Simulation summary

Sc3Pd2Pt (P4/mmm) by DFT (PBEsol) (remark: without LO-TO splitting) -> highest zone-center phonon 248 cm-1